First-principles data

r²SCAN run on tetragonal Au3 Li1 (I4/mmm) finished: density = 15.10 g/cm³, mean distance to the nearest neighbour = 2.809 Å, lattice constant a = 3.972 Å, lattice constant c = 8.332 Å, mean distance from the Au site to its 12 nearest neighbours = 2.855 Å
GGA-PBE run on rhombohedral As4 Cd1 S1 Sc4 (R3m) finished: density = 3.671 g/cm³, mean distance to the nearest neighbour = 2.600 Å, lattice constant a = 4.309 Å, lattice constant c = 52.66 Å, mean distance from the Sc site to its 4 nearest neighbours = 2.633 Å
GGA-PBEsol run on orthorhombic Cs1 Cu1 Se2 (Cmcm) finished: density = 3.859 g/cm³, mean distance to the nearest neighbour = 2.634 Å, lattice constant a = 6.324 Å, lattice constant b = 13.72 Å, lattice constant c = 7.029 Å, mean distance from the Se site to its 2 nearest neighbours = 2.316 Å
GGA-PBEsol run on TiSi (P63/mmc) finished: density = 3.843 g/cm³, mean distance to the nearest neighbour = 2.556 Å, lattice constant a = 3.408 Å, lattice constant c = 6.526 Å, shortest distance from Ti to another atom = 2.556 Å; vs observed: TiSi (orthorhombic, Pnma): density = 4.32 g/cm³ (theoretical density)
r²SCAN run on hexagonal gallium antimonide (P6/mmm) finished: density = 6.606 g/cm³, mean distance to the nearest neighbour = 2.887 Å, lattice constant a = 3.102 Å, lattice constant c = 5.774 Å, mean distance from the Ga site to its 8 nearest neighbours = 3.049 Å; vs observed: GaSb (zincblende, F-43m): density = 5.614 g/cm³
GGA-PBE run on half-Heusler DyPtBi, (001) biaxial strain, ε = -1% finished: density = 12.18 g/cm³, mean distance to the nearest neighbour = 2.928 Å, shortest distance from Dy to its first shell of neighbours = 2.928 Å, longest distance from Dy to its first shell of neighbours = 2.928 Å
GGA-PBEsol run on rhombohedral Hf1 Zr1 (R-3m), pressurized to 3 GPa finished: density = 10.50 g/cm³, mean distance to the nearest neighbour = 3.112 Å, shortest distance from Zr to another atom = 3.112 Å
GGA-PBEsol run on tetragonal Co2 Fe1 Mn1 Ni4 (P-4m2) finished: density = 8.984 g/cm³, mean distance to the nearest neighbour = 2.458 Å, lattice constant a = 3.520 Å, lattice constant c = 6.912 Å, mean distance from the Mn site to its 12 nearest neighbours = 2.483 Å
PBE+D3(BJ) run on hexagonal Se1 Te1 Ti1 (P-6m2) finished: density = 6.050 g/cm³, mean distance to the nearest neighbour = 2.668 Å, lattice constant a = 3.534 Å, lattice constant c = 12.92 Å, mean distance from the Ti site to its 6 nearest neighbours = 2.668 Å; vs observed: Se1 Te1 Ti1 (CdI2 type, P-3m1): density = 5.79 g/cm³ (X-ray diffraction)
GGA-PBE run on monoclinic C1 Si1 Sn1 (Pm) finished: density = 4.869 g/cm³, mean distance to the nearest neighbour = 2.003 Å, lattice constant a = 6.104 Å, lattice constant b = 3.303 Å, lattice constant c = 10.76 Å, β of the conventional cell = 93.05 °
GGA-PBEsol run on rhombohedral Ag1 Ni1 Pt2 (R-3m) finished: density = 16.14 g/cm³, mean distance to the nearest neighbour = 2.618 Å, lattice constant a = 2.731 Å, lattice constant c = 26.61 Å, mean distance from the Pt site to its 12 nearest neighbours = 2.727 Å
r²SCAN run on BaPb3Al2Nb2O12 (I4mm) finished: density = 7.974 g/cm³, mean distance to the nearest neighbour = 2.094 Å, lattice constant a = 5.612 Å, lattice constant c = 15.75 Å, mean distance from the Pb site to its 12 nearest neighbours = 2.807 Å
GGA-PBE run on trigonal N3 Ti1 V1 Zr1 (P-3m1), P-3m1 chemical order, 33% hetero-pairs finished: density = 6.332 g/cm³, mean distance to the nearest neighbour = 2.143 Å, lattice constant a = 3.073 Å, lattice constant c = 14.89 Å
GGA-PBEsol run on hexagonal barium zirconium sulfide (P63/mmc) finished: density = 4.434 g/cm³, mean distance to the nearest neighbour = 2.709 Å, lattice constant a = 6.762 Å, lattice constant c = 6.142 Å, mean distance from the Zr site to its 6 nearest neighbours = 2.540 Å
GGA-PBEsol run on beta1-trinickel silicide, (001) biaxial strain, ε = +2% finished: density = 8.029 g/cm³, mean distance to the nearest neighbour = 2.447 Å, shortest distance from Ni to its first shell of neighbours = 2.447 Å, longest distance from Ni to its first shell of neighbours = 2.496 Å, strain normal to the (001) plane = -2.100 %; vs observed: unstrained Ni3Si (Pm-3m): density = 7.857 g/cm³ (X-ray)
GGA-PBE run on tetragonal As2 Cu4 S1 (P4/mmm) finished: density = 6.021 g/cm³, mean distance to the nearest neighbour = 2.461 Å, lattice constant a = 4.945 Å, lattice constant c = 4.919 Å, mean distance from the Cu site to its first shell of neighbours = 2.468 Å